{"compound": "zinc oxide", "space_group": "P6_3mc", "system": "hexagonal wurtzite, shear plane (0001), shear direction [1-100], cell otherwise free to deform", "method": "DFT-r2SCAN", "distance between the Zn-O neighbours that the load stretches most (at 17.5% shear strain) [Å]": 1.993, "distance between the Zn-O neighbours that the load stretches most (at 21% shear strain) [Å]": 2.001, "distance between the Zn-O neighbours that the load stretches most (at 24.5% shear strain) [Å]": 2.011, "distance between the Zn-O neighbours that the load stretches most (at 28% shear strain) [Å]": 2.024, "distance between the Zn-O neighbours that the load stretches most (at 31.5% shear strain) [Å]": 2.044, "distance between the Zn-O neighbours that the load stretches most (at 35% shear strain) [Å]": 2.079}